Simulation summary

At the r2SCAN meta-GGA level, Ca2SrO3 (Immm) shows a lowest optical phonon at the zone centre (negative if imaginary) of -190.9 cm⁻¹, a mean electronic relative permittivity of 3.525 and a long-wavelength refractive index (mean over directions) of 1.878.
According to r²SCAN+SOC, SrScPt2Zn (F222) has a volume of 21.1 Å³ per atom.
According to GAM, RhReZr2 (P4/mmm) (remark: without LO-TO splitting) has a highest zone-center phonon of 264 cm⁻¹.
According to HSE12s+SOC, AlGaCuAu (Cmme) (cell parameters taken from IrCuGaAl) has a computed band gap of 0.00 eV.
According to BEEF-vdW, CrAl (Pm-3m) (remark: not the ground state) has a computed band gap of 0.00 eV.
According to HISS, Ag2Te2Se (C2/m) has a computed band gap of 0.00 eV.
According to r2SCAN meta-GGA, LuFrTe2 (P6_3/mmc) has a computed band gap of 1.69 eV.
According to LAK, OsP4 (C2221) has a computed band gap of 1.10 eV. Experiment gives OsP4 (r, CdP4 type, P21/c) a band gap of 0.4 eV (powder, 300 to 500 K, thermal gap, twice the resistivity activation energy, resistivity vs temperature).
At the MACE-MPA-0 (machine-learned potential) level, Zr3ScC (Pm-3m) shows a formation energy of -0.27 eV per atom.
At the r2SCAN meta-GGA level, InZr8 (I4/mmm) shows a volume of 23.0 Å³ per atom.
According to WC, AlPt (P3m1) has a formation energy of -0.57 eV per atom. As measured, AlPt (P213) has a formation enthalpy of -47.95 kcal/mol (298 K).
At the r²SCAN+SOC level, Ni2CoIrSi2 (P4mm) (cell parameters taken from IrPdNi2Si2) shows a computed band gap of 0.00 eV.
At the HSE06 hybrid DFT level, Al5Cu (P-62m) shows a computed band gap of 0.00 eV.
At the SevenNet-l3i5 (machine-learned potential) level, Co8B3C (P422) (remark: without LO-TO splitting) shows a highest zone-center phonon of 531 cm⁻¹.
According to r2SCAN meta-GGA, CdMgSSe (R3m) (-0.75% biaxial strain in the (0001) plane) has a computed band gap of 1.71 eV.
According to DFT (PBEsol), TaW3GeSi7 (P4mm) has a volume of 13.8 Å³ per atom.
At the r²SCAN-L level, V4C3 (C2/m) shows a formation energy of -0.55 eV per atom.
At the r2SCAN meta-GGA level, InSc2YN (P4/mmm) shows a phonon-limited resistivity at 300 K of 25.5 μΩ cm.
At the r2SCAN meta-GGA level, AlGa3In2Sb6 (P3m1) shows a lowest optical phonon at the zone centre (negative if imaginary) of 26.42 cm⁻¹, a mean lattice thermal conductivity at 300 K of 13.09 W/(m K), a lattice thermal conductivity across the c axis at 300 K of 15.22 W/(m K) and a mean lattice thermal conductivity at 300 K with a single isotope of each element of 13.24 W/(m K).
According to N12, YRuCu (Imma) (+2% biaxial strain in the (001) plane) has a computed band gap of 0.00 eV.
According to HSE06 hybrid DFT, Al3Ga2ZnMg3 (P-62m) has a lowest optical phonon at the zone centre (negative if imaginary) of 112.1 cm⁻¹.
At the r2SCAN meta-GGA level, Ir3Rb2CsSe6 (Cm) (cell parameters taken from CsRb2Ir3S6) (remark: without LO-TO splitting) shows a highest zone-center phonon of 257 cm⁻¹.
At the DFT (PBEsol) level, CuAl3P2Se2 (P-4m2) (remark: without LO-TO splitting) shows a highest zone-center phonon of 444 cm⁻¹.
At the evGW0@r²SCAN level, Ba4Se2BrCl3 (Cm) (on the lattice of Sr4Se2BrCl3) shows a computed band gap of 4.68 eV.
According to DFT (PBEsol), HgCd2Se3 (Cc) has a volume of 28.4 Å³ per atom.
At the DFT (PBEsol) level, CuIn4AlTe8 (P-42m) shows an elastic constant C13 of 23.17 GPa, an elastic constant C33 of 43.01 GPa, an elastic constant C44 of 21.92 GPa, a Poisson's ratio (Hill average) of 0.271, a longitudinal speed of sound in a polycrystal of 2.948 km/s and a transverse speed of sound in a polycrystal of 1.653 km/s.
According to r²SCAN+rVV10, AlBN2 (Pm) (at 2.5 GPa) has a longest distance from Al to its first shell of neighbours of 1.963 Å and a change in volume of -2.455 %.
At the HSE06 hybrid DFT level, KLuIn2Br6 (R3) shows a computed band gap of 4.27 eV.
At the SCAN+rVV10 level, SnTaS3Se (P3m1) shows a formation energy of -0.58 eV per atom.
At the r2SCAN meta-GGA level, scandium oxysulphide (P-3m1) shows an electron effective mass of 0.80 electron masses.
At the DFT (PBEsol) level, GaZn3ScO6 (R3m) shows a volume of 11.4 Å³ per atom.
At the DFT (PBEsol) level, indium pyrosilicate (P2_1/c) shows a static dielectric constant of 9.6.